Simulation summary

reaction Sc(CH3NC(CH3)NCH2)(Me-amd)* → Sc(Me-amd)* + CH3NC(CH3)NCH2* on Sc/Si-terminated ScSi(010) (axes c < a < b), Me-amd: N,N'-dimethylacetamidinate by rev-vdW-DF2 (remark: the program warned about an electronic state) => Sc-N distance in the transition state (breaking bond) 3.59 Å, magnitude of the transition state's imaginary frequency (rigid slab) 51 cm-1, net Bader charge on the adsorbate in the transition state -1.69 e, zero-point correction to the forward barrier -0.05 eV